DFT results

According to PET-MAD-S 1.6 (machine-learned potential), Zr₂Ti₂Hf₃Si₅ [No. 5] (under an applied pressure of 1.5 GPa) has a volume per atom of 17.5 Å^3/atom.

According to MACE-MPA-0 (machine-learned potential), In₆NP₃Sb₂ [No. 156] has a C44 of 13.68 GPa, a Voigt-Reuss-Hill Poisson ratio ν_VRH of 0.381, a H_V (empirical estimate) of 2.217 GPa, a longitudinal sound speed in the polycrystalline material of 3.824 km s⁻¹, a transverse acoustic velocity v_T in polycrystalline form of 1.676 km s⁻¹ and an elastic-constant Debye temperature T_D of 186.6 K.

According to PBE, a free-standing 2D crystal of WMoS₄ (uniaxial strain ε_yy = +0.75%, y in-plane and ⊥ shortest lattice vector) has a theoretical minimum direct band gap of 1.674 eV.

At the PET-MAD-S 1.6+D3(BJ) (machine-learned potential) level, HfZrS₄ [No. 164] (-1.2% isotropic strain within the (0001) plane) shows a volume per atom of 22.1 Å^3/atom.